Computed values

Compound; Symmetry; System; Theory; Remark; Result
inverse Heusler Fe2CoSi; F-43m; -; vdW-DF2; -; "density of states within about 0.2 eV of the Fermi level 0.353 states/eV per atom; mean Fermi velocity 4.584 10⁵ m/s; spin polarisation near the Fermi level 58.83 %; largest spin moment on one atom 2.567 μB"
Sc2Nb2Fe2SiGe3; Cm; -; r²SCAN; -; density of states within about 0.2 eV of the Fermi level 0.645 states/eV per atom
ScTi₂N; R-3m, no. 166; with the lattice vectors of Ti₂GaN; PBEsol+SOC; -; density of states within about 0.2 eV of the Fermi level 0.953 states/eV per atom
Zr₂HfC₂; P3m1, no. 156; -; LDA; -; density of states within about 0.2 eV of the Fermi level 0.258 states/eV per atom
LuCu2GeP; I4mm; -; PBEsol; -; density of states within about 0.2 eV of the Fermi level 0.443 states/eV per atom
InIr₇; Fm-3m, no. 225; -; rMS-RPBEl; doubtful; density of states within about 0.2 eV of the Fermi level 0.757 states/eV per atom
CaSrN₄; C2, no. 5; at p = 4 GPa; M11-L; -; density of states within about 0.2 eV of the Fermi level 0.443 states/eV per atom
Cu₂Ni₇; P-31m, no. 162; at p = 4 GPa; r²SCAN; -; "density of states within about 0.2 eV of the Fermi level 1.066 states/eV per atom; spin polarisation near the Fermi level -70.04 %; largest spin moment on one atom 0.696 μB"
Ni₃Mn₃Fe; R3m, no. 160; -; BEEF-vdW; -; density of states within about 0.2 eV of the Fermi level 1.509 states/eV per atom
Zr₅S₄; I4/m, no. 87; at p = 20 GPa; PBEsol; -; density of states within about 0.2 eV of the Fermi level 0.412 states/eV per atom
FePt6Pd; P4/mmm; -; PBEsol; -; "density of states within about 0.2 eV of the Fermi level 1.085 states/eV per atom; spin polarisation near the Fermi level -8.05 %; largest spin moment on one atom 3.176 μB; magnetocrystalline anisotropy per volume (positive for an easy axis) 1.139 MJ/m³; orbital moment of the most magnetic element 0.099 μB"
Ba2IrO4; I4/mmm; +2% biaxial strain in the (001) plane, other dimensions held; HISS+SOC; -; "density of states within about 0.2 eV of the Fermi level 0.206 states/eV per atom; energy relative to the unstrained cell 12.89 meV/atom; mean in-plane stress, positive in tension 6.366 GPa"
In₃Au₃Ni₃Pd; P3m1, no. 156; -; HSE06; -; density of states within about 0.2 eV of the Fermi level 0.335 states/eV per atom
Ga₄S₄SeTe; C2/m, no. 12; at p = 3 GPa; rev-vdW-DF2; -; density of states within about 0.2 eV of the Fermi level 0.411 states/eV per atom
Ni₃IrHf₄; R-3m, no. 166; with the lattice vectors of Ti₄IrNi₃; r²SCAN; -; density of states within about 0.2 eV of the Fermi level 0.808 states/eV per atom
V₂Ti₃N₄; C2/m, no. 12; -; HISS; -; density of states within about 0.2 eV of the Fermi level 0.162 states/eV per atom
Ni₅Ir; C2/m, no. 12; [001] axis strained by +1.6%, remaining dimensions unchanged; r²SCAN; -; "density of states within about 0.2 eV of the Fermi level 1.155 states/eV per atom; spin polarisation near the Fermi level -67.22 %; largest spin moment on one atom 0.869 μB"
Ti3Cr5; Cmmm; -; r²SCAN; -; density of states within about 0.2 eV of the Fermi level 1.461 states/eV per atom
InAgSr₆; I4/mmm, no. 139; -; AM05; -; density of states within about 0.2 eV of the Fermi level 0.945 states/eV per atom
Ni₅Co; Cmmm, no. 65; -; BEEF-vdW; -; "density of states within about 0.2 eV of the Fermi level 1.361 states/eV per atom; spin polarisation near the Fermi level -78.11 %; largest spin moment on one atom 1.722 μB"
MnCo2Pb; Fm-3m; +1.5% uniaxial strain along [001]; PBEsol+SOC; -; "density of states within about 0.2 eV of the Fermi level 0.370 states/eV per atom; largest spin moment on one atom 3.229 μB; largest orbital moment on one atom, in size 0.042 μB"
Ru₄MoTi₅; P4/mmm, no. 123; -; LDA; -; density of states within about 0.2 eV of the Fermi level 0.557 states/eV per atom
NiZr₂HfSi₄; Pm, no. 6; with the lattice vectors of HfTi₂NiSi₄; LAK; -; density of states within about 0.2 eV of the Fermi level 0.401 states/eV per atom
TiTaNiGa5; P4/mmm; on the lattice of TiTaNiAl5; PBEsol; -; "density of states within about 0.2 eV of the Fermi level 0.754 states/eV per atom; spin polarisation near the Fermi level -2.40 %; shear modulus (Hill average) 63.78 GPa; Young's modulus (Hill average) 164.1 GPa; elastic constant C11 196.4 GPa; elastic constant C12 110.4 GPa"
Ag₂Co; I4/mmm, no. 139; -; WC; -; "density of states within about 0.2 eV of the Fermi level 1.031 states/eV per atom; mean Fermi velocity 3.020 10⁵ m/s; spin polarisation near the Fermi level -75.29 %; largest spin moment on one atom 1.833 μB"
ZnGa₂Ni₆; C2/m, no. 12; -; r²SCAN; -; density of states within about 0.2 eV of the Fermi level 0.860 states/eV per atom
Ti₂BN; Cmcm, no. 63; ε_[010] = +3%, uniaxial; PBEsol; -; "density of states within about 0.2 eV of the Fermi level 0.377 states/eV per atom; energy relative to the unstrained cell 8.395 meV/atom; uniaxial stress, positive in tension 8.781 GPa"
Pt₂Co₂Rh; C2/m, no. 12; -; r²SCAN; -; "density of states within about 0.2 eV of the Fermi level 0.809 states/eV per atom; spin polarisation near the Fermi level -42.05 %; largest spin moment on one atom 2.173 μB"
FeB4; Pnnm; +3% uniaxial strain along [010], other dimensions held; PBEsol; -; "density of states within about 0.2 eV of the Fermi level 0.352 states/eV per atom; energy relative to the unstrained cell 13.91 meV/atom; uniaxial stress, positive in tension 20.79 GPa"
InAg₄Ba₂Ge₃; P-4m2, no. 115; -; HSE03; -; density of states within about 0.2 eV of the Fermi level 0.438 states/eV per atom
Pb₄RhIr; P4/mmm, no. 123; -; PBEsol; -; density of states within about 0.2 eV of the Fermi level 0.445 states/eV per atom
HgCu₂Au; I-4m2, no. 119; -; HSE06; -; "density of states within about 0.2 eV of the Fermi level 0.235 states/eV per atom; mean Fermi velocity 14.62 10⁵ m/s"